Within GGA-PBEsol, In at the Σ5 (310)/[001] symmetric tilt GB in body-centred cubic Mo (area per solute atom of 0.78 nm²) (remark: the same calculation in r2SCAN missed its lab check) is found to have a segregation energy from a substitutional site in bulk Mo (negative if bound) (most stable site) of -0.60 eV.